Computed values

Q: What does HISS give for the (010) facet of Cs2Cd2SPo2 (C2/m) (d_slab = 9.4 Å)?
A: The calculated E_gap is 2.41 eV.